Computed values

rev-vdW-DF2 gives the reaction HMe-amd* → Me-amd* + H* on Ni/Si-terminated NiSi(010) (axes b < a < c) (HMe-amd: N,N'-dimethylacetamidine, Me-amd: N,N'-dimethylacetamidinate) (remark: not checked against measurements) an energy change of the surface reaction, each species adsorbed on its own of -0.48 eV.

hybrid DFT (HSE06) predicts that the Zn–Ca complex (Zn(Al)–Ca(Al)) in wurtzite AlN (P6_3mc, No. 186) (in its lowest form at each charge) (remark: not checked against measurements) has a Fermi level above EV at which the stable charge state changes between 0 and -1, for a hydrostatic volume change of -1.5% of 0.915 eV, a Fermi level above EV at which the stable charge state changes between 0 and -1, for a hydrostatic volume change of +1.5% of 0.906 eV, a Fermi level above EV at which the stable charge state changes between 0 and -1, with -2% biaxial strain in the (001) plane of 1.107 eV, a Fermi level above EV at which the stable charge state changes between 0 and -1, with +2% biaxial strain in the (001) plane of 0.725 eV, a Fermi level above EV at which the stable charge state changes between 0 and -1, for the lowest-energy defect orientation at -1% strain under uniaxial stress along [100] of 0.950 eV and a Fermi level above EV at which the stable charge state changes between 0 and -1, for the lowest-energy defect orientation at +1% strain under uniaxial stress along [100] of 0.877 eV.

ωB97M-V//ωB97X-D3(BJ) predicts that the gas-phase dissociation Co(vtms)(CO)(NO)⁺ (rearranged) → Co(vtms)(NO) + CO⁺ (vtms: vinyltrimethylsilane) (remark: not checked against measurements; spin-contaminated) has an energy change on dissociation at 0 K of 8.58 eV.

LAK on r2SCAN geometries gives a Zn atom (bonded to 4 O; to 3 O without the defect; 3.82 Å from the defect) at interstitial H (charge -1; as H on metal; nearest metals Zn at 1.6 Å, Zn at 1.8 Å, Zn at 3.0 Å, Zn at 3.0 Å and Zn at 3.2 Å) in amorphous gallium zinc oxide with an atomic Ga:Zn ratio of 1:5 (remark: such values missed their lab check; a learned potential made the glass; usually not the lowest form at this charge) a ⁶⁷Zn quadrupole coupling constant (C_Q) of 17.0 MHz.

DFT (r2SCAN) gives the substitutional Si-Ti pair (both on Cu sites) in Cu (Fm-3m, No. 225) (108-site supercell, 2.63 Å apart, on lattice sites 2.53 Å apart, sharing 4 host neighbours) (remark: this method missed its lab check on indium's pairs in Cu and Ag) an E_bind (> 0 attractive, < 0 repulsive) of 0.087 eV.

DFT (PBEsol) predicts that Ruddlesden-Popper-type Ca3Ti2O7 ((001) film at 0% biaxial strain, space group Cmc21, the ideal Ruddlesden-Popper cell's axes a ≤ b) (remark: the same calculation in r2SCAN+rVV10 missed its lab check; the cell is polar, so this may be a frozen ferroelectric's response; r2SCAN+rVV10 missed a lab check of how strain shifts anatase's soft mode) has a fractional soft-mode contribution to ε_ion along a of 0.60 and a relative weight of the soft mode in the phonon part of the permittivity (E ∥ b) of 0.60.

rev-vdW-DF2 gives CH3 adsorbed on the Mo(321) surface with 2.4 preadsorbed Cp ligands per nm² (1.67 nm² cell) (remark: this method missed its lab check on clean surfaces; the layer has a lower arrangement that the search missed; the clean surface was searched harder than the layer; the clean surface's cell may differ in width) a weakening of adsorption relative to the clean surface (positive if weaker) of 0.42 eV.

DFT (r2SCAN) gives an In atom (bonded to 6 O; 3.85 Å from the defect) (the lower in shift of 2 such) at an O vacancy (charge +2; the missing O was bonded to 2 In and 1 Zn; nearest metals Zn at 1.7 Å, In at 2.5 Å, In at 2.6 Å, In at 3.4 Å and In at 3.5 Å) in a-InGaZnO (In:Ga:Zn = 10:1:1) (remark: not checked against measurements; a learned potential made the glass; without the cell's charged background, about 0.2 eV higher per unit of positive charge; with the core hole its sign may differ) an initial-state ΔBE(In 1s) vs. the In mean in the defect-free film of -0.18 eV and a defect-induced initial-state shift in the In 1s binding energy of the same atom of 0.26 eV.